Within r2SCAN+rVV10, Cu1 Ga3 Pt1 (No. 156) is found to have an upper edge of the occupied d band of -2.57 eV.

Ca1 Pt1 Sn1 (No. 62) was studied in r2SCAN, where its upper edge of the occupied d band equals -2.02 eV.

Within r2SCAN, Pt3Zn3Sn4 (Im-3m) is found to have an upper edge of the occupied d band of -2.21 eV.

CuSn (P-6m2) was studied in r2SCAN+rVV10, where its upper edge of the occupied d band equals -2.55 eV.